Q: What does rev-vdW-DF2 give for the band of the O-H stretch of hydrogen-bonded OH bonded to Si (the 3rd highest in wavenumber of 3 such; one mode per cell) at the reacting site after the step O-H* + SiMe2(NMe2)2 → O-SiMe(NMe2)2* + CH4 on OH-terminated amorphous SiO2 (4.1 OH nm⁻²) (cell area 1.5 nm²) (remark: one small patch, and a learned potential made the glass; the product may have lower forms)?
A: The mean length of the stretching bonds is 1.033 Å.

Task: estimate the rev-vdW-DF2 result for the band of the Si-Si stretch of Si bonded to three Cl and Si (mixed with the symmetric Si-Cl stretch of Cl bonded to Si; one mode per cell) at the reacting site after the step SiHCl3(g) → SiCl3* + H* (at the two atoms of one dimer (bare Si and bare Si)) on clean Si(001)-2×1 (2.4 nm² cell) (remark: the product may have lower forms).
Answer: mean length of the stretching bonds 2.344 Å